{"formula": "TiPtSi (titanium platinum silicide)", "sg": "Pnma", "case": "neutral Liᵢ, calculated in a cell of 24 atoms", "xc": "HSE", "remark": "doubtful", "total magnetization of the cell [μ_B]": 0.000, "maximum local spin moment [μ_B]": 0.001}
{"formula": "Sr4Zn", "sg": "I4/m", "case": "(101) surface, 7.5 Å film", "xc": "r²SCAN", "nearest-neighbor distance averaged over all atoms [Å]": 3.064, "film thickness (nucleus to nucleus) [Å]": 6.877, "shortest interatomic distance [Å]": 2.548}
{"formula": "Ni2SeS3", "sg": "P-3m1", "case": "sheet, 2 layers", "xc": "r²SCAN", "electron work function [eV]": 5.40}
{"formula": "La2PtAl3", "sg": "R-3m", "case": "Pb substituting for Al, 1 in 12", "xc": "r²SCAN", "D(E) averaged from about 0.4 eV below to about 0.4 eV above EF [states/eV per atom]": 0.540}
{"formula": "Co₂CrS₄ (cobalt chromium sulfide)", "sg": "P4̄2m", "xc": "r²SCAN+rVV10", "remark": "doubtful", "D(E) averaged from about 0.4 eV below to about 0.4 eV above EF [states/eV per atom]": 0.722, "DOS spin polarization near EF [%]": -29.13, "Γ-point frequency of the computational cell's topmost phonon branch [cm-1]": 494.6, "maximum local spin moment [μ_B]": 1.815}
{"formula": "LaRhGeO", "sg": "P4/nmm", "case": "(100) surface, 4.1 Å film", "xc": "r²SCAN", "nearest-neighbor distance averaged over all atoms [Å]": 2.288, "film thickness (nucleus to nucleus) [Å]": 3.357, "shortest interatomic distance [Å]": 2.284}
{"formula": "La₂ScIr₄Sb₃ (lanthanum scandium iridium antimonide)", "sg": "C222", "case": "Ag_Ir (site 1 of 3), 1/12 substitution", "xc": "r²SCAN+rVV10", "remark": "doubtful: it includes the strain energy of another functional's geometry", "substitutional energy [eV]": 0.74}
{"formula": "LiLa₂FeO₆ (lithium lanthanum iron oxide)", "sg": "R3̄", "case": "S_O, 16.7% S doping", "xc": "B1WC", "remark": "not the ground state", "calculated widest DOS gap near the Fermi level EF [eV]": 1.399, "calculated energy gap between occupied and unoccupied states [eV]": 1.399, "total magnetization of the cell [μ_B]": 3, "maximum local spin moment [μ_B]": 2.816}
{"formula": "InAl5As6", "sg": "R3", "case": "neutral In-on-Al antisite (site 3 of 3), 24-atom cell", "xc": "TPSSh", "calculated widest DOS gap near the Fermi level EF [eV]": 2.090, "calculated energy gap between occupied and unoccupied states [eV]": 2.090}
{"formula": "Y-Ti-Pd compound Y₂TiPd₉", "sg": "P4/mmm", "case": "neutral V_Y, calculated in a cell of 24 atoms", "xc": "GGA-PBEsol", "D(E) averaged from about 0.4 eV below to about 0.4 eV above EF [states/eV per atom]": 0.742}
{"formula": "Rb2TeBr4I2", "sg": "I4/m", "xc": "GGA-PBEsol", "Debye characteristic temperature from elastic data [K]": 102.0}
{"formula": "Hg₃Zn₅Te₈ (mercury zinc telluride)", "sg": "Cm", "case": "neutral V_Hg (site 2 of 2), calculated in a cell of 32 atoms", "xc": "r²SCAN", "average displacement of first-nearest-neighbor atoms away from the defect site [Å]": -0.263, "maximum host-atom displacement [Å]": 0.422}
{"formula": "Ga₄Ti₈CN₃", "sg": "P3̄m1", "xc": "LAK", "remark": "doubtful: it includes the strain energy of another functional's geometry", "heat of formation [eV per atom]": -1.12}
{"formula": "Nb2Au3", "sg": "I4/mmm", "xc": "SevenNet-0 (machine-learned potential)", "remark": "without LO-TO splitting", "highest Γ-point phonon frequency [cm-1]": 220}
{"formula": "stannite ZnCu₂GeSe₄", "sg": "I4̄2m", "case": "Ti_Ge, 1/4 substitution", "xc": "HSE", "remark": "doubtful: it includes the strain energy of another functional's geometry", "substitutional energy [eV]": -2.00}
{"formula": "Ti₆CBi₂", "sg": "I4/mmm", "xc": "GGA-PBEsol", "elastic stiffness constant C11 [GPa]": 199.7, "elastic stiffness constant C12 [GPa]": 63.62, "elastic stiffness constant C13 [GPa]": 135.1, "elastic stiffness constant C33 [GPa]": 126.7, "elastic stiffness constant C44 [GPa]": 73.14}
{"formula": "SnVS₂Se₂", "sg": "P2/m", "xc": "DFT-LDA", "remark": "doubtful: it includes the strain energy of another functional's geometry", "heat of formation [eV per atom]": -0.53}
{"formula": "InGaAlP₃ (indium gallium aluminum phosphide)", "sg": "Cc", "case": "(010) face, 11.9 Å slab", "xc": "GW (G0W0 from PBEsol)", "calculated electronic band gap [eV]": 2.11}
{"formula": "Cs₂K₂CdP₂ (cesium potassium cadmium phosphide)", "sg": "R3̄m", "xc": "mBEEF", "volume [Å3/atom]": 41.9}
{"formula": "SiO₂", "sg": "Ibam", "case": "Zn_Si (site 2 of 2), 1/12 substitution", "xc": "r²SCAN", "total magnetization of the cell [μ_B]": 2, "maximum local spin moment [μ_B]": 0.419}
{"formula": "ScAgTe2O8", "sg": "Cmmm", "case": "(010) surface, 7.1 Å film", "xc": "mBEEF", "E_vac − E_CBM [eV]": 6.03}
{"formula": "VMo4Si3", "case": "(101) film, about 11 Å thick (on the ordered crystal's own axes), with Nb for the outermost Mo", "xc": "vdW-DF-cx", "D(E) averaged from about 0.2 eV below to about 0.2 eV above EF [states/eV per atom]": 0.816}
{"formula": "Ti-Nb-Al compound Ti₃NbAl₁₂", "sg": "Im3̄m", "xc": "MACE-MPA-0 (machine-learned potential)", "polycrystalline shear wave velocity [km s⁻¹]": 4.058, "Debye characteristic temperature from elastic data [K]": 538.7}
{"formula": "B₃PAsSb", "sg": "Cm", "case": "(010) face, 8.5 Å slab", "xc": "PBEsol+D3(BJ)", "valence band maximum below the vacuum level [eV]": 5.19}
{"formula": "Pd₂Se₃ (palladium selenide)", "sg": "Cmcm", "case": "isolated sheet, 3-layer", "xc": "rVV10", "calculated direct gap Eg,dir [eV]": 0.399}
{"formula": "orthorhombic perovskite CrYbO₃", "case": "neutral V_O (4-fold site), calculated in a cell of 40 atoms", "xc": "GGA-PBEsol", "remark": "4f levels left out; 4f moments left out", "total magnetization of the cell [μ_B]": 24, "maximum local spin moment [μ_B]": 2.767}
{"formula": "Ta4FePt", "sg": "P4/mcc", "xc": "PET-OMat-S (machine-learned potential)", "remark": "without LO-TO splitting", "highest Γ-point phonon frequency [cm-1]": 315}
{"formula": "Nb-Ru-Fe compound NbRu₂Fe", "sg": "Fm3̄m", "xc": "PBEsol+DMFT", "largest lasting magnetic moment of any d shell in the paramagnetic regime [μ_B]": 2.832, "largest instantaneous d-shell magnetic moment [μ_B]": 2.996}
{"formula": "Ga₃InP₂As₂", "sg": "Amm2", "case": "neutral V_P (next to 4 Ga), 32-atom cell, chemical potentials of the pure elements", "xc": "PET-OMAD-S (machine-learned potential)", "ΔEf [eV]": 3.20}
{"formula": "BiSnSbTe₄", "case": "neutral Te_Sb in a sheet, calculated in a cell of 28 atoms", "xc": "r²SCAN+D3(BJ)-ATM", "remark": "doubtful", "total magnetization of the cell [μ_B]": 1, "maximum local spin moment [μ_B]": 0.321}
{"formula": "CoNi₃Ge₄ (cobalt nickel germanide)", "sg": "Pm", "case": "neutral V_Co, 32-atom cell, chemical potentials of the pure elements", "xc": "HSE", "remark": "doubtful: it includes the strain energy of another functional's geometry", "ΔEf [eV]": 0.69}
{"formula": "Ir4Rh4Ni", "sg": "I4/mmm", "xc": "r²SCAN", "volume [Å3/atom]": 13.6}